Q: What does r2SCAN give for Ba2SrGe2 (space group R3, #146)?
A: The cell volume per atom is 38.2 Å³ per atom.